Simulation summary

crystal	system	method	remark	²H C_Q [MHz]	quadrupolar asymmetry
InGaZnO4 in the amorphous phase	H atom (of a hydroxyl; nearest O at 0.983 and 1.80 Å; its O has Ga at 1.96 Å (which has 4 O), Zn at 2.03 Å (4 O), In at 2.48 Å (5 O)) at interstitial H (charge -1; as a hydroxyl; nearest metals Zn at 2.3 Å, Ga at 2.4 Å, Zn at 2.6 Å, Ga at 2.7 Å and Zn at 2.7 Å)	r2SCAN	such values missed their lab check, which had only other elements; a learned potential made the glass; the structure isn't a minimum in HSE06; it may ionize in a larger cell; metals trap two of the electrons, and in HSE06 such forms are almost never as stable as charge +1; includes a lasting rearrangement of the glass	0.234	0.02